## amorphous InGaZnO4 of low density (5.53 g/cm³), Ga atom (bonded to 4 O; to 5 O without the defect; 2.48 Å from the defect) at an O vacancy (charge 0; the missing O was bonded to 2 In and 2 Ga; nearest metals Ga at 1.7 Å, In at 1.8 Å, In at 2.4 Å, Ga at 2.5 Å and In at 3.3 Å)
LAK on r2SCAN geometries results
remark: such values missed their lab check; a learned potential made the glass
quadrupole interaction constant C_Q of the ⁷¹Ga nucleus: 14.0 MHz